## monoclinic TaSc2MgN4 in P2/m
DFT (r2SCAN) results
minimum tantalum–nitrogen bond distance d_min: 2.12 Å
minimum magnesium–nitrogen bond distance d_min: 2.20 Å
minimum scandium–nitrogen bond distance d_min: 2.20 Å

## monoclinic Al4La3Si2 in C2/m
DFT (r2SCAN) results
minimum aluminum–silicon bond distance d_min: 2.46 Å
minimum lanthanum–aluminum bond distance d_min: 3.29 Å
minimum lanthanum–silicon bond distance d_min: 3.31 Å